Calculated properties

Within transition-state theory on rev-vdW-DF2//r²SCAN+rVV10 (no better than guessing on published processes), the initial uptake of bis(ethylcyclopentadienyl)ruthenium after the inhibitor benzotriazole (100 Pa; a layer with a one-molecule gap in each cell wherever it stays) on clean Ru(0001) compared with amorphous SiO2 with an OH density of 4.1 nm⁻² (partial pressure of the precursor: 10 Pa) (remark: this method missed its lab check on sticking probabilities; first steps on ideal surfaces, not a film's selectivity; one patch of a glass that a learned potential made; the slab has a lower form; this approach missed its lab check on selectivity; uptake on Ru(0001) may be too high; uptake on SiO2 may be too low) is found to have a log10 of the uptake rate ratio of Ru(0001) to SiO2 at 250 °C of 17.3 and a log10 of the uptake rate ratio of Ru(0001) to SiO2 at 350 °C of 14.9.

Within rev-vdW-DF2, CH2NH2* → CH2* + NH2* on the Si-terminated ZrSi2(021) surface (c < a < b) is found to have a transition-state C–N bond length for the bond being broken of 2.08 angstrom, a ν_imag of the transition state (magnitude, slab frozen) of 522 cm-1, a net atomic Bader charges summed over the adsorbate in the transition state of -1.01 e and a ΔZPE‡ (forward) of -0.13 eV.

An O atom (bonded to 3 In and 1 Zn; 3.99 Å from the defect) at an O vacancy (charge +2; the missing O was bonded to 2 In, 1 Ga and 1 Zn; nearest metals In at 2.1 Å, In at 2.3 Å, Ga at 2.4 Å, Zn at 2.9 Å and Ga at 3.3 Å) in amorphous indium gallium zinc oxide with an atomic ratio of In:Ga:Zn = 3:1:2 was studied in r2SCAN (remark: such values missed their lab check; a learned potential made the glass; includes a lasting rearrangement of the glass; the sign means little, as η is near 1), where its oxygen-17 quadrupolar coupling C_Q equals -2.20 MHz and its ηQ equals 0.98.

monoclinic (P21/c) ZrO2 with N on 1.56% of the anion sites and F on 1.56% of the anion sites (supercell of Zr32O62NF, σij = 0 for all components) was studied in PBEsol (remark: not checked against measurements), where its average high-frequency dielectric constant ε∞ equals 5.32.

Within PBEsol (partly with r²SCAN force constants) + T-matrix, Pb on Si's site in 3C-SiC [F-43m] (neutral) (remark: not checked against measurements; from a small supercell, whose images affect the defect strongly) is found to have a resonance frequency for phonon scattering of 3.2 THz.

Within r²SCAN ΔSCF, a Ga atom (with a share of the trapped electrons; neighbours O at 1.87, 1.90 and 1.97 Å; nearest metal In at 2.75 Å; 1.62 Å from the defect) at an O vacancy (charge 0; the missing O was bonded to 2 In and 1 Ga; nearest metals Ga at 1.6 Å, In at 1.9 Å, In at 2.4 Å, Ga at 3.0 Å and Ga at 3.4 Å) in a-In-Ga-O (cation ratio In:Ga = 1:2) (remark: not checked against measurements; a learned potential made the glass) is found to have a core-electron binding energy shift ΔCEBE of Ga 2p from the Ga mean in the defect-free film of -0.34 eV.

the gas-phase dissociation n-C5H12⁺ → CH3CH2CHCH2CH3⁺ + H (parent molecule: pentane) was studied in ωB97M-V//ωB97X-D3(BJ) (remark: not checked against measurements), where its fragmentation energy at 0 K equals 1.15 eV.

HCN* → CN* + H* on the Si-terminated C54-TiSi2(111) surface was studied in harmonic transition-state theory on RPBE//rev-vdW-DF2, where its log₁₀ of the forward rate constant kf (s⁻¹) at 200 °C equals 0.0, its log₁₀ of the forward rate constant kf (s⁻¹) at 300 °C equals 2.3, its log₁₀ of the forward rate constant kf (s⁻¹) at 400 °C equals 4.0 and its log10 of the reactive sticking coefficient at 300 °C equals -8.9.

Within HSE06 on r²SCAN+rVV10 geometries, a free-standing Hf0.5Zr0.5O2 slab (parent phase: non-polar orthorhombic Pbcn, orientation: (001), cation layers: 2) (clean slab, Hf and Zr on alternating planes, indexed to a 5.0 × 5.7 × 5.2 Å bulk cell) (remark: not checked against measurements; the film left that phase as it relaxed, and what it became depends on the search) is found to have a surface excess energy per unit area relative to the parent crystal, averaged over both sides of 1.235 J/m², a ΔE vs. bulk monoclinic (P21/c) of 1170.3 meV per cation and a magnitude of the vacuum potential step across the slab of 0.00 eV.

dissociation of adsorbed O2 into 2 adsorbed O atoms on Rh(111) at an O precoverage of 11.9 nm⁻² (periodic surface cell of 1.01 square nanometres) was studied in r²SCAN+rVV10//rev-vdW-DF2 (remark: not checked against measurements; the slab's lower magnetic state isn't used), where its ΔrE for separately adsorbed species equals -1.78 eV.

Within LAK on r²SCAN geometries, an O atom (neighbours Zn at 1.96 Å (which has 4 O), Zn at 1.98 Å (4 O), Zn at 1.98 Å (4 O), Zn at 2.07 Å (4 O); 2.46 Å from the defect) with the most spin in its sphere at interstitial H (charge 0; as H on metal; nearest metals Zn at 1.7 Å, Zn at 1.8 Å, Zn at 3.1 Å, Zn at 3.3 Å and Ga at 3.3 Å) in a-Ga-Zn-O (cation ratio Ga:Zn = 1:5) (remark: a learned potential made the glass; the structure isn't a minimum in HSE06; this form is never the stable one in HSE06) is found to have a one-third of the trace of the ¹⁷O hyperfine tensor of -32.0 MHz, a smallest-magnitude principal component of the oxygen-17 hyperfine interaction of -5.0 MHz, an intermediate-magnitude ¹⁷O A-tensor principal component of -5.0 MHz and a largest-magnitude principal value of the ¹⁷O hyperfine tensor of -85.0 MHz.

Within r²SCAN+rVV10, the reaction O-H* + O-Co(C5H5)* → (O)2Co* + CpH (later ligand exchange; following O-H* + CoCp2 → O-Co(C5H5)* + CpH; the grafted Co is bonded to one O and two OH of the surface) on hydroxylated α-Al2O3(0001), with 15.3 bridging OH per nm² (1.37 nm² cell) (remark: not checked against measurements; the reference surface isn't in its lowest form; the surface rearranged as it relaxed) is found to have a desorption energy E_des (gaseous product) of 1.75 eV.

Within r²SCAN+rVV10+SOC, Os on W's site in free-standing monolayer 2H-WS2 (remark: such values missed their lab check) is found to have an ε(2+/1+) − Ev of -0.33 eV, an Ec − ε(2+/1+) of 2.04 eV, a CTL (+2/+1) w.r.t. vacuum of -6.06 eV, an ε(1+/0) − Ev of 0.54 eV, an Ec − ε(1+/0) of 1.17 eV and a CTL (+1/0) w.r.t. vacuum of -5.18 eV.

Within r²SCAN + Boltzmann transport with a constant mean free path, Al2Sr [Imma] (r2SCAN-relaxed structure, a < c < b) (remark: this method missed its lab check; a component's sign depends on the scattering that is assumed; the bands' parts of the mean Hall coefficient nearly cancel, so unequal scattering could change even its sign; so anisotropic that a polycrystal's value can lie far from the mean) is found to have a weak-field ordinary Hall coefficient at 295 K with the magnetic field along the a axis of -5.84 ×10⁻¹⁰ m³/C, an ordinary Hall coefficient for B ∥ b and ωcτ ≪ 1 at 295 K (RH < 0 for electrons) of 12.1 ×10⁻¹⁰ m³/C, an ordinary Hall coefficient R0 in the low-field limit (T = 295 K, H ∥ c, negative for electrons) of 5.58 ×10⁻¹⁰ m³/C and an ordinary ⟨RH⟩ (295 K, B → 0, orientation average) of 3.95 ×10⁻¹⁰ m³/C.

Within r2SCAN, an O atom (bonded to 2 Ga and 1 Zn; 2.96 Å from the defect) at an O vacancy holding two H (charge 0; as two H on metals; the missing O was bonded to 1 Ga and 3 Zn; nearest metals Zn at 1.7 Å, Zn at 1.9 Å, Zn at 1.9 Å, Ga at 2.4 Å and In at 3.5 Å) in amorphous indium gallium zinc oxide with an atomic ratio of In:Ga:Zn = 1:2:1 (remark: such values missed their lab check; a learned potential made the glass; includes a lasting rearrangement of the glass) is found to have an oxygen-17 quadrupolar coupling C_Q of 5.42 MHz and a ηQ of 0.65.

Within r²SCAN-D4//ωB97X-D3(BJ), gaseous RuF(NH2) (name: amidofluororuthenium) (remark: not checked against measurements) is found to have a vertical IP of 8.66 eV, an adiabatic IE of 8.46 eV, an EA_vert of 1.39 eV and an adiabatic electron affinity (AEA) of 1.47 eV.

Within HSE06, interstitial titanium (Ti_i) in diamond-cubic germanium [Fd-3m] (ground-state configuration in each charge state) is found to have an ε(2+/1+) − Ev of 0.17 eV, a dε(+2/+1)/dP, referenced to the VBM of -22 meV/GPa and a pressure coefficient of the depth of the (+2/+1) charge transition level below the conduction band edge of 72 meV/GPa.

Within RPBE//rev-vdW-DF2, AlI2* dissociation to AlI* + I* on the CoAl(110) surface exposing both Al and Co (remark: this method puts whole depositions too far uphill; a bond is so stretched that an adsorbate may be little more than its pieces) is found to have a ΔrE for separately adsorbed species of -0.21 eV.

the MoSi2(10-11) surface reaction SiHF* → SiH* + F* (hexagonal crystal structure, Si-terminated slab) was studied in optB88-vdW//rev-vdW-DF2 (remark: the same calculation in rev-vdW-DF2 missed its lab check), where its activation energy (Ea) relative to the adsorbed reactant state equals 0.44 eV.

Boron on the oxygen site (B_O) in wurtzite beryllium oxide [P63mc] (under the most favourable growth conditions for the dopant, Δμ_B = -0.16 eV and Δμ_O = -5.95 eV relative to the elemental phases) was studied in r²SCAN with HSE06 band edges (remark: an unsure finite-size correction; not checked against measurements), where its formation energy in the +5 charge state with the Fermi level at the valence band maximum equals -9.05 eV, its formation energy in the +4 charge state with the Fermi level at the valence band maximum equals -6.49 eV, its formation energy in the +3 charge state with the Fermi level at the valence band maximum equals -5.13 eV and its formation energy in the -3 charge state with the Fermi level at the valence band maximum equals 26.24 eV.

Within PBEsol + defect scattering theory, fluorine on the aluminum site (F_Al) in titanium trialuminide [I4/mmm] (Al site (2b) in the TiAl3-type structure) (remark: not checked against measurements) is found to have an average residual resistivity per at.% over crystal directions, dilute limit of 25.0 μΩ cm per at.%.

Within B3LYP-D4/C-PCM with 12 explicit outer waters, the aqueous [GaCl5]²⁻ ion (trig. bipyramidal, 2S + 1 = 1) (remark: a species often fell apart among outer waters) is found to have a ⟨d(Ga–Cl)⟩ of 2.349 angstrom, a number of H-bonds donated by the solute to the outer waters of 0.00 and a nHB accepted from outer-shell waters of 8.

Within ωB97M(2)//PBE0-D3(BJ), the gas-phase reaction Al(NiPr2)3 → Al(NHiPr)(NiPr2)2 + propene (remark: not checked against measurements) is found to have a single-step barrier height in enthalpy at 298 K of 271.2 kJ/mol.

The reaction HfCpCl3 → C5H4Cl3Hf* + H* (by C-H scission, with the H going to the surface's N; HfCpCl3 = trichloro(cyclopentadienyl)hafnium) on TiN (100), bare (1.16 nm² periodic slab model) was studied in r²SCAN+rVV10, where its final-state (FS) bond length of the new H–N bond equals 1.06 angstrom.

an excess Mg atom in non-crystalline Ru37Ta37N26 (initially placed in the largest voids and relaxed, averaged over sites) was studied in RPBE on r²SCAN geometries (remark: not checked against measurements; a learned potential made the glass), where its solution energy referenced to bulk Mg equals 0.57 eV.

Within HSE06 on r²SCAN geometries, an H atom (of a hydroxyl; nearest O at 1.005 and 1.70 Å; its O has Ga at 1.94 Å (which has 4 O), Zn at 2.00 Å (4 O), In at 2.34 Å (5 O)) at an O vacancy holding two H (charge +2; as one H on metal and a hydroxyl; the missing O was bonded to 2 In and 1 Zn; nearest metals In at 2.1 Å, In at 2.1 Å, Zn at 2.6 Å, Zn at 3.6 Å and Zn at 3.6 Å) in low-density non-crystalline InGaZnO4 (mass density 5.53 g/cm³) (remark: such values missed their lab check, which had only other elements; a learned potential made the glass) is found to have a NQCC C_Q for ²H of 0.182 MHz and a ηQ of 0.02.

H-precovered Ru(0001) (7.9 H per nm²) with adsorbed RuO4 (periodic surface cell of 1.02 square nanometres) was studied in r²SCAN+rVV10//rev-vdW-DF2 (remark: the same calculation in rev-vdW-DF2 missed its lab check on clean surfaces; an adsorbed state may be short-lived; it may split as it lands), where its adsorption energy E_ads (negative = bound) equals -5.02 eV.

Within r2SCAN, interstitial Y in diamond cubic Si [Fd-3m] (in its lowest form at each charge) is found to have an isotropic elastic dipole in charge state +3 with the Fermi level at the VBM (positive for lattice expansion) of 17.2 eV.

Within PBEsol ΔSCF on r²SCAN+rVV10 geometries, a surface Hf atom (bonded to 6 O, and to O of the adsorbate; 1.8 Å below the adsorbate-free surface's top heavy atom) beside intact adsorbed iPrOH on hydroxylated monoclinic HfO2(-111) surface (2.3 terminal OH/nm², 2.3 bridging OH/nm²) (adsorption density 0.76 nm⁻²) (remark: its lab check passed, but had no case like this; its calibration, in a metal, may not carry over; less sure for a transition metal in a compound) is found to have an EB(Hf 4f7/2) (adsorbate-free surface E_vac = 0, calibrated to one experimental line) of 21.12 eV.

Within r²SCAN + a Boltzmann size-effect model, Au5Sr [P6/mmm] (no grain boundaries, completely diffuse surface scattering, orientation average) (remark: not checked against measurements; its bulk resistivity comes from a calculation that missed its lab check) is found to have a 295 K resistivity of a 5 nm-thick film of 32.8 micro-ohm cm, a 295 K resistivity of a 10 nm-thick film of 25.4 micro-ohm cm, a 295 K resistivity of a 20 nm-thick film of 21.5 micro-ohm cm and a 295 K resistivity of a 50 nm-thick film of 19.3 micro-ohm cm.

An O atom (bonded to 3 Ga; 3.44 Å from the defect) at interstitial H (charge -1; as a hydroxyl; nearest metals Zn at 2.5 Å, Ga at 2.5 Å, Ga at 2.6 Å, Ga at 2.8 Å and Ga at 3.2 Å) in amorphous indium gallium zinc oxide with an atomic ratio of In:Ga:Zn = 2:3:1 was studied in LAK on r²SCAN geometries (remark: such values missed their lab check; a learned potential made the glass; metals trap two of the electrons, and in HSE06 such forms are almost never as stable as charge +1), where its oxygen-17 quadrupolar coupling C_Q equals 5.93 MHz.

The reaction Mg* + 2 F* + SiI4(g) → Mg vacancy + MgFI(g) + SiFI3(g) at a top Mg atom (originally bonded to 5 F) on MgF2(110) (in-plane supercell area: 1.58 nm2) was studied in HSE06-D3(BJ)//r²SCAN+rVV10 (remark: r2SCAN+rVV10 missed its lab check on which materials etch), where its ΔE_overall per atom removed equals 5.19 eV.